r2SCAN gives tetragonal Cd3Pt4Zn in I4/mmm a density of 15.04 g/cm³, a mean distance to the nearest neighbour of 2.782 Å, a lattice constant a of 4.161 Å, a lattice constant c of 15.09 Å and a mean distance from the Cd site to its 12 nearest neighbours of 2.865 Å.
r2SCAN gives tetragonal KNaLiVSe4 in I-4 a density of 3.293 g/cm³, a mean distance to the nearest neighbour of 2.545 Å, a lattice constant a of 7.163 Å, a lattice constant c of 8.567 Å, a mean distance from Na to its 4 nearest neighbours of 2.906 Å and a mean distance from Li to its 4 nearest neighbours of 2.600 Å.